| Compound | Symmetry | Functional | Result |
|---|---|---|---|
| ordered Sn$_{0.25}$Si$_{1.25}$Ge$_{0.5}$C | #156 | optB86b-vdW | theoretical band gap 0.00 eV |
| NaSc2AgO4 | C2/m | SevenNet-0 (machine-learned potential) | lowest optical phonon at the zone centre (negative if imaginary) 61.19 cm⁻¹ |